DFT (r2SCAN) run on NaGe2N3 in Cmc2_1, at 300 kelvin finished: lattice thermal conductivity (a) = 25 W/(m K), lattice thermal conductivity (b) = 32 W/(m K), lattice thermal conductivity (c) = 33 W/(m K)
r2SCAN + spin-orbit coupling run on LaMgCuP2 in P3m1 (remark: The undoped crystal's own electrons and holes change the coefficient by 10 μV/K or more up to 10¹⁸ per cm³ at 600 K and up to 10¹⁹ at 900 K, and the second set's often at heavier doping and lower temperature too. Those values hang on the gap, and on giving electrons and holes the same relaxation time. r2SCAN usually makes a gap too narrow. HSE06 gives these bands a gap of 1.03 eV) finished: undoped carriers of each sign (600 K) = 1.1e+17 per cm³, undoped carriers of each sign (900 K) = 2.4e+18 per cm³
DFT (r2SCAN) run on Ho3Au3Sb4 in I-43d finished: vibrational free energy (50 K) = 18 meV/atom, vibrational free energy (100 K) = 10 meV/atom, vibrational free energy (200 K) = -19 meV/atom, vibrational free energy (298 K) = -61 meV/atom, vibrational free energy (600 K) = -232 meV/atom, vibrational free energy (1000 K) = -519 meV/atom
r2SCAN+U run on DyCrO3 in Pnma, at 600 K finished: frequency below which heat is carried (50%) = 65 cm-1, frequency below which heat is carried (90%) = 264 cm-1
HSE06 + spin-orbit coupling run on ScNbSi2O8 in I-4m2, electrons finished: Seebeck coefficient at 300 K (doping 1e+18 per cm³) = -691 μV/K, Seebeck coefficient at 300 K (doping 1e+19 per cm³) = -493 μV/K, Seebeck coefficient at 300 K (doping 1e+20 per cm³) = -297 μV/K, Seebeck coefficient at 300 K (doping 1e+21 per cm³) = -125 μV/K
r2SCAN + spin-orbit coupling run on BaAgTeF in P4/nmm, negative charge carriers (e⁻) finished: highest power factor over relaxation time (with a coefficient of at least 100 microvolt per K, 300 K) = 2.2 ×10¹⁰ W/(m K² s), highest power factor over relaxation time (with a coefficient of at least 100 microvolt per K, 600 K) = 11 ×10¹⁰ W/(m K² s)
r2SCAN+rVV10 run on MgGa2Te4 in I-4, at 600 kelvin finished: lattice thermal conductivity (a) = 1.8 W/(m K), lattice thermal conductivity (b) = 1.8 W/(m K), lattice thermal conductivity (c) = 2.4 W/(m K)
r2SCAN + spin-orbit coupling run on Sr2AlSbO6 in Fm-3m, hole carriers finished: Seebeck coefficient at 600 K (doping 1e+18 per cm³) = 792 μV/K, Seebeck coefficient at 600 K (doping 1e+19 per cm³) = 593 μV/K, Seebeck coefficient at 600 K (doping 1e+20 per cm³) = 396 μV/K, Seebeck coefficient at 600 K (doping 1e+21 per cm³) = 203 μV/K